{"compound": "methylated amorphous SiO2 (a model of SiOCH), with 2.8 Si-CH3 and 1.4 OH per nm²", "system": "bis(ethylcyclopentadienyl)ruthenium adsorbed on a full inhibitor layer of (dimethylamino)trimethylsilane (bound by SiMe3(NMe2) + H* → SiC3H9* + C2H7N; 0.7 per nm²), 1.45 nm² cell", "method": "HSE06-D3(BJ)//r²SCAN+rVV10", "remark": "not checked against measurements; one patch of a glass that a learned potential made; the slab may have a lower form", "molecular ΔE_ads (negative for binding) [eV]": -0.82}